an O vacancy near the interface of orthorhombic HfO2(100) on amorphous SiO2 (1.8 Å into the orthorhombic HfO2 from interface 1, at a site bonded to 3 Hf) was studied in HISS (remark: one site in one model; shallow levels aren't counted; the defect moves or rebonds away from this site), where its most stable charge state for E<sub>F</sub> at the valence band maximum of orthorhombic HfO<sub>2</sub> equals 2 e and its stable charge state with the Fermi level at the CBM of orthorhombic HfO<sub>2</sub> equals -2 e.